First-principles data

r²SCAN predicts that ScRu₂RhGa₄ (No. 166) has an a-axis lattice constant of 4.297 Å and a unit-cell parameter c of 21.73 Å.

GGA-PBEsol predicts that HfTaB₄ (No. 191) has a density of states N(E) averaged over approximately EF ± 0.2 eV of 0.208 states/eV per atom.

PBEsol+DMFT predicts that the Ir(Pt) defect in Cu3Au-type PtNi₃ (1-in-8 replacement) has a highest long-lived on-site d-electron moment in the paramagnetic (PM) phase of 0.314 μB and a maximum instantaneous local moment of a d shell of 1.059 μB.

HSE gives Y₂CuAs₂ (No. 194) (remark: doubtful) a density of states N(E) averaged over approximately EF ± 0.2 eV of 0.301 states/eV per atom.

HISS predicts that a film with its surfaces parallel to the (001) planes of CsHg₂GaSe₄ (ca. 9 Å thick, in the ordered crystal's own setting, outermost Hg sites occupied by Cu) has a computed bandgap energy of 0.72 eV.

HSE predicts that the Ba(K) defect (site 2 of 3) in ordered Rb₀.₅K₁.₅AuP (No. 6) (1-in-12 replacement) (remark: doubtful: it includes the strain energy of another functional's geometry) has a substitutional energy of 0.15 eV.

r2SCAN+SOC predicts that the (001) surface of YPt4Ge (Pmma) (13.7 Å film) (remark: doubtful: it includes the strain energy of another functional's geometry) has a specific surface energy of 0.98 J m⁻².

HSEsol gives Na₃Ca₂TaO₆ (No. 70) a computed minimum direct band gap of 5.934 eV.

r²SCAN predicts that the B(C) defect (next to 4 Si) in Ta₂TiSi₂C₅ (No. 156) (1-in-15 replacement) has an a-axis lattice constant of 3.272 Å, a unit-cell parameter c of 13.54 Å, a mean distance between the dopant and its 4 nearest neighbours of 2.019 Å and a per-atom volume change ΔV/V0 of 1.465 %.

PET-MAD-S 1.6 (machine-learned potential) gives the (112̄0) face of PtSeTe (No. 156) (5.9 Å thick layer) a specific surface energy of 0.83 J m⁻².

PET-MAD-S 1.6 (machine-learned potential) predicts that Ti₄W (No. 11) has an average volume per atom of 16.9 A^3/atom.

vdW-DF-C09 gives MgFe₃C (No. 221) a magnetic moment of 0.81 μB/atom.